Computed values

| Crystal | Symmetry | System | Functional | Density of states N(E) averaged over approximately EF ± 0.4 eV [states/eV per atom] |
|---|---|---|---|---|
| monoclinic As3 Ra1 | C2/m, #12 | substitutional Cs impurity at the Ra site (CsRa), 1 in 8 | DFT-PBEsol | 0.138 |